Calculations on the reaction RuCpEt(CO)2 → RuC9H10O2* (in which the surface's Si-N bond parts; RuCpEt(CO)2 = dicarbonyl(cyclopentadienyl)(ethyl)ruthenium) at a full inhibitor layer of acetic acid (bound by AcOH + NH2* → C2H3O2* + NH3; 4.3 per nm²) on amorphous Si$_{3}$N$_{4}$, surface groups: 4.3 NH$_{2}$/nm² + 4.3 NH/nm² (A = 1.16 nm², P = 10 Pa) with transition-state theory on r²SCAN+rVV10 (remark: not checked against measurements; its edge-sharing tetrahedra may be unusually reactive; one patch of a glass that a learned potential made; the product can fall back, so it assumes a further step that takes 1 s; the slab has a lower form; with estimated vibrations) yield a log10 of the net turnover frequency in s⁻¹ at 150 °C, neglecting competing reactions of -14.7, a log10 of the net turnover frequency in s⁻¹ at 250 °C, neglecting competing reactions of -12.6 and a log10 of the net turnover frequency in s⁻¹ at 350 °C, neglecting competing reactions of -12.2.
Calculations on the reaction O-H* + MoCl5 → O-MoCl4* + HCl at a full inhibitor layer of methanesulfonic acid (bound by MeSO3H + OH* → CH3SO3* + H2O; 3.6 per nm²) on amorphous Al$_{2}$O$_{3}$ with 7.2×10¹⁴ OH/cm² (A = 1.11 nm², P = 10 Pa) with transition-state theory on r²SCAN+rVV10 (remark: not checked against measurements; a surface atom is drawn up, over an unknown barrier; an unconfirmed saddle; one patch of a glass that a learned potential made; other bonds change too; the slab has a lower form; with estimated vibrations) yield a log10 of the net turnover frequency in s⁻¹ at 250 °C, neglecting competing reactions of -10.3, a log10 of the net turnover frequency in s⁻¹ at 400 °C, neglecting competing reactions of -8.5 and a log10 of the net turnover frequency in s⁻¹ at 550 °C, neglecting competing reactions of -7.4.
With transition-state theory on optB88-vdW//r²SCAN+rVV10, we obtain for the reaction MoO2Cl2 → MoO2Cl* + Cl* at a full inhibitor layer of bis(dimethylamino)dimethylsilane (bound by SiMe2(NMe2)2 → SiC4H12N* + C2H6N*; 1.3 per nm²), less one molecule per cell, on bare tungsten(110) (A = 1.48 nm², P = 10 Pa) (remark: not checked against measurements; an upper limit; with estimated vibrations) a log10 of the net turnover frequency in s⁻¹ at 250 °C, neglecting competing reactions of 4.2, a log10 of the net turnover frequency in s⁻¹ at 400 °C, neglecting competing reactions of 4.2 and a log10 of the net turnover frequency in s⁻¹ at 550 °C, neglecting competing reactions of 4.1.
With transition-state theory on r²SCAN+rVV10, we obtain for the reaction Ru(tmm)(CO)3 → Ru(tmm)(CO)2* + CO (Ru(tmm)(CO)3 = tricarbonyl(trimethylenemethane)ruthenium) at a full inhibitor layer of acetic acid (bound by AcOH + OH* → C2H3O2* + H2O; 5.7 per nm²), less one molecule per cell, on wz-CoO(0001) with 5.7 bridging OH nm⁻², as a model of the native oxide on cobalt (A = 1.40 nm², P = 10 Pa) (remark: not checked against measurements; with estimated vibrations) a log10 of the net turnover frequency in s⁻¹ at 150 °C, neglecting competing reactions of -18.5, a log10 of the net turnover frequency in s⁻¹ at 250 °C, neglecting competing reactions of -15.1 and a log10 of the net turnover frequency in s⁻¹ at 350 °C, neglecting competing reactions of -12.8.
With transition-state theory on optB88-vdW//r²SCAN+rVV10, we obtain for the reaction C4H10O3P* + H2O → BuPO3H2 + OH* at a full inhibitor layer of butylphosphonic acid (bound by BuPO3H2 + OH* → PC4H10O3* + H2O; 5.6 per nm²) on OH-covered Cu$_{2}$O(100) (5.6 bridging OH per nm²), a model for native Cu oxide (A = 1.43 nm², P = 10 Pa) (remark: r2SCAN+rVV10 missed its lab check on layers' densities and losses; a higher saddle may lie on the way) a log10 of the net turnover frequency in s⁻¹ at 150 °C, neglecting competing reactions of -13.8, a log10 of the net turnover frequency in s⁻¹ at 250 °C, neglecting competing reactions of -11.0, a log10 of the net turnover frequency in s⁻¹ at 350 °C, neglecting competing reactions of -9.1 and a log10 of the net turnover frequency in s⁻¹ at 450 °C, neglecting competing reactions of -7.7.
With transition-state theory on optB88-vdW//r²SCAN+rVV10, we obtain for the reaction Ti(NMe2)4 → C8H23N4Ti* + H* (by C-H scission; Ti(NMe2)4 = tetrakis(dimethylamido)titanium) at a full inhibitor layer of acetylacetone (enol) (bound by Hacac → C5H7O2* + ½ H2; 2.5 per nm²), less one molecule per cell, on bare ruthenium(0001) (A = 1.57 nm², P = 10 Pa) (remark: not checked against measurements; assumes that the H is carried off; with estimated vibrations) a log10 of the net turnover frequency in s⁻¹ at 150 °C, neglecting competing reactions of 0.5, a log10 of the net turnover frequency in s⁻¹ at 250 °C, neglecting competing reactions of -0.9 and a log10 of the net turnover frequency in s⁻¹ at 350 °C, neglecting competing reactions of -1.8.
With transition-state theory on rev-vdW-DF2//r²SCAN+rVV10, we obtain for the reaction MoCl5 → MoCl4* + Cl* at a full inhibitor layer of trimethoxy(propyl)silane (bound by Si(nPr)(OMe)3 → SiC5H13O2* + CH3O*; 1.3 per nm²), less one molecule per cell, on bare C54-TiSi$_{2}$(001) slab (A = 1.57 nm², P = 10 Pa) (remark: not checked against measurements; from a constrained structure, not a true saddle; the product can fall back, so it assumes a further step that takes 1 s; the slab has a lower form; with estimated vibrations) a log10 of the net turnover frequency in s⁻¹ at 250 °C, neglecting competing reactions of 2.8, a log10 of the net turnover frequency in s⁻¹ at 400 °C, neglecting competing reactions of 2.6 and a log10 of the net turnover frequency in s⁻¹ at 550 °C, neglecting competing reactions of 2.5.
Calculations on the reaction HfCp2Me2 → Hf(C5H5)2Me* + Me* (HfCp2Me2 = bis(cyclopentadienyl)dimethylhafnium) on amorphous HfO$_{2}$ with 6.7×10¹⁴ OH/cm² (A = 1.19 nm², P = 10 Pa) with transition-state theory on HSE06-D3(BJ)//r²SCAN+rVV10 (remark: r2SCAN+rVV10 missed its lab check on sticking probabilities; a lower path may exist; one patch of a glass that a learned potential made; the product can fall back, so it assumes a further step that takes 1 s; with estimated vibrations) yield a log10 of the net turnover frequency in s⁻¹ at 150 °C, neglecting competing reactions of -5.2, a log10 of the net turnover frequency in s⁻¹ at 250 °C, neglecting competing reactions of -4.3, a log10 of the net turnover frequency in s⁻¹ at 350 °C, neglecting competing reactions of -6.0 and a log10 of the net turnover frequency in s⁻¹ at 450 °C, neglecting competing reactions of -7.3.
With transition-state theory on HSE06-D3(BJ)//r²SCAN+rVV10, we obtain for the reaction O-H* + Ru(EtCp)2 → O-Ru(EtCp)* + EtCpH (Ru(EtCp)2 = bis(ethylcyclopentadienyl)ruthenium) at a full inhibitor layer of butyl(dimethylamino)dimethylsilane (bound by SiMe2(nBu)(NMe2) + H* → SiC6H15* + C2H7N; 0.7 per nm²) on methyl-functionalized amorphous SiO$_{2}$ (model of SiOCH) with 2.8 Si-CH$_{3}$/nm² and 1.4 OH/nm² (A = 1.45 nm², P = 10 Pa) (remark: not checked against measurements; one patch of a glass that a learned potential made; the slab may have a lower form; with estimated vibrations) a log10 of the net turnover frequency in s⁻¹ at 150 °C, neglecting competing reactions of -28.7, a log10 of the net turnover frequency in s⁻¹ at 250 °C, neglecting competing reactions of -22.5 and a log10 of the net turnover frequency in s⁻¹ at 350 °C, neglecting competing reactions of -18.4.
With transition-state theory on optB88-vdW//r²SCAN+rVV10, we obtain for the reaction [C2H3O2]* + HfCl4 → Cl* + [C2H3O2]HfCl3* at a full inhibitor layer of acetic acid (bound by AcOH + OH* → C2H3O2* + H2O; 4.1 per nm²) on amorphous TiO$_{2}$ with 4.1×10¹⁴ OH/cm² (A = 1.46 nm², P = 10 Pa) (remark: not checked against measurements; from a constrained structure, not a true saddle; in the adsorbed product the ligand only bridges to the surface; one patch of a glass that a learned potential made; other bonds change too; the constraint may raise the top; the product can fall back, so it assumes a further step that takes 1 s; the top lies beyond the product, and no barrier on the way was located; with estimated vibrations) a log10 of the net turnover frequency in s⁻¹ at 150 °C, neglecting competing reactions of 2.6.
Calculations on the reaction [C5H7O2]* + Ru(EtCp)2 → EtCp* + [C5H7O2]Ru(EtCp)* (Ru(EtCp)2 = bis(ethylcyclopentadienyl)ruthenium) at a full inhibitor layer of acetylacetone (enol) (bound by Hacac + OH* → C5H7O2* + H2O; 3.1 per nm²) on amorphous Ta$_{2}$O$_{5}$ with 4.7×10¹⁴ OH/cm² (A = 1.27 nm², P = 10 Pa) with transition-state theory on HSE06-D3(BJ)//r²SCAN+rVV10 (remark: not checked against measurements; a higher saddle may lie on the way; crowded by its periodic images; from a constrained structure, not a true saddle; one patch of a glass that a learned potential made; the constraint may raise the top; the product can fall back, so it assumes a further step that takes 1 s; the slab has a lower form; with estimated vibrations) yield a log10 of the net turnover frequency in s⁻¹ at 150 °C, neglecting competing reactions of -47.9, a log10 of the net turnover frequency in s⁻¹ at 250 °C, neglecting competing reactions of -41.6 and a log10 of the net turnover frequency in s⁻¹ at 350 °C, neglecting competing reactions of -37.4.
Calculations on the reaction SiMe3(NHSiMe3) → C6H18NSi2* + H* (by C-H scission; SiMe3(NHSiMe3) = hexamethyldisilazane) on bare copper(111) (A = 0.88 nm², P = 10 Pa) with transition-state theory on rev-vdW-DF2//r²SCAN+rVV10 (remark: this method missed its lab check on sticking probabilities; assumes that the H is carried off; crowded by its periodic images) yield a log10 of the net turnover frequency in s⁻¹ at 150 °C, neglecting competing reactions of -8.2, a log10 of the net turnover frequency in s⁻¹ at 250 °C, neglecting competing reactions of -6.8, a log10 of the net turnover frequency in s⁻¹ at 350 °C, neglecting competing reactions of -5.8 and a log10 of the net turnover frequency in s⁻¹ at 450 °C, neglecting competing reactions of -5.1.
With transition-state theory on r²SCAN+rVV10, we obtain for the reaction HfI4 → HfI3* + I* on hydroxylated m-ZrO$_{2}$($\bar{1}$11) with 4.5 bridging OH/nm² (A = 1.33 nm², P = 10 Pa) (remark: this method missed its lab check on sticking probabilities; includes a rearrangement of the surface; the product can fall back, so it assumes a further step that takes 1 s) a log10 of the net turnover frequency in s⁻¹ at 150 °C, neglecting competing reactions of 0.3, a log10 of the net turnover frequency in s⁻¹ at 250 °C, neglecting competing reactions of 0.3, a log10 of the net turnover frequency in s⁻¹ at 350 °C, neglecting competing reactions of 0.3 and a log10 of the net turnover frequency in s⁻¹ at 450 °C, neglecting competing reactions of 0.3.
Calculations on the reaction OH* + H2 → H* + H2O on a-WO$_{3}$ with 4.1 OH/nm² (W native oxide model) (A = 1.46 nm², P = 10 Pa) with transition-state theory on optB88-vdW//r²SCAN+rVV10 (remark: r2SCAN+rVV10 missed its lab check on barriers; an upper limit; from a constrained structure, not a true saddle; one patch of a glass that a learned potential made; with estimated vibrations) yield a log10 of the net turnover frequency in s⁻¹ at 150 °C, neglecting competing reactions of -15.7, a log10 of the net turnover frequency in s⁻¹ at 250 °C, neglecting competing reactions of -11.9, a log10 of the net turnover frequency in s⁻¹ at 350 °C, neglecting competing reactions of -9.4 and a log10 of the net turnover frequency in s⁻¹ at 450 °C, neglecting competing reactions of -7.5.
Calculations on the reaction SiMe3(NMe2) → SiMe3* + NMe2* (SiMe3(NMe2) = (dimethylamino)trimethylsilane) on bare (100) face of TiC (A = 1.21 nm², P = 10 Pa) with transition-state theory on optB88-vdW//r²SCAN+rVV10 (remark: r2SCAN+rVV10 missed its lab check on sticking probabilities; the product can fall back, so it assumes a further step that takes 1 s) yield a log10 of the net turnover frequency in s⁻¹ at 150 °C, neglecting competing reactions of -9.4, a log10 of the net turnover frequency in s⁻¹ at 250 °C, neglecting competing reactions of -8.5, a log10 of the net turnover frequency in s⁻¹ at 350 °C, neglecting competing reactions of -9.1 and a log10 of the net turnover frequency in s⁻¹ at 450 °C, neglecting competing reactions of -10.0.
With transition-state theory on rev-vdW-DF2//r²SCAN+rVV10, we obtain for the reaction [C5H4N]* + RuCp2 → C5H5* + [C5H4N]Ru(C5H5)* (RuCp2 = bis(cyclopentadienyl)ruthenium) at a full inhibitor layer of pyridine (bound by pyridine → C5H4N* + ½ H2; 4.5 per nm²) on bare (100) face of TiN (A = 1.78 nm², P = 10 Pa) (remark: not checked against measurements; from a constrained structure, not a true saddle; the final products' energy is unknown; with estimated vibrations) a log10 of the net turnover frequency in s⁻¹ at 150 °C, neglecting competing reactions of -67.1, a log10 of the net turnover frequency in s⁻¹ at 250 °C, neglecting competing reactions of -54.2 and a log10 of the net turnover frequency in s⁻¹ at 350 °C, neglecting competing reactions of -45.5.
With transition-state theory on optB88-vdW//r²SCAN+rVV10, we obtain for the reaction HfI4 → HfI3* + I* on bare Mo(110) (1.12 nm² cell, gas at 10 Pa) (remark: r2SCAN+rVV10 missed its lab check on sticking probabilities; no saddle was found; the path is probably at a poor site; the product can fall back, so it assumes a further step that takes 1 s) a log10 of the net turnover frequency in s⁻¹ at 150 °C, neglecting competing reactions of -3.6, a log10 of the net turnover frequency in s⁻¹ at 250 °C, neglecting competing reactions of -3.0, a log10 of the net turnover frequency in s⁻¹ at 350 °C, neglecting competing reactions of -2.5 and a log10 of the net turnover frequency in s⁻¹ at 450 °C, neglecting competing reactions of -2.2.